Computed values

TiTaAl4 (Imma) ([010] axis strained uniaxially by +3%) was studied in PBEsol, where its cell length a equals 3.897 Å, its unit-cell edge length b equals 4.051 Å, its cell parameter along the c axis equals 24.17 Å, its volumetric mass density equals 5.862 g cm⁻³, its avg. NN distance rNN equals 2.713 Å and its shortest Al–neighbor distance in the first coordination shell equals 2.681 Å.